Simulation summary

formula  symmetry  method  formation energy [eV/atom]
ordered Sn0.5Si0.5O2  P-421m  GGA-PBEsol  -2.22
B2 TaMo  -  MS2  -0.19
Pd2AuBi  Fm-3m  GGA-PBEsol  -0.21
MoNb6N7  R-3m  PET-OMat-S (machine-learned potential)  -0.79
BaSrZr2O6  P4/mmm  GGA-PBEsol  -3.39
Mg2ScTa  Pmm2  DFT-LDA  0.26
PbSiAs2  P3m1  DFT-LDA  0.26
W2NbCN2  P3m1  GGA-PBE  -0.44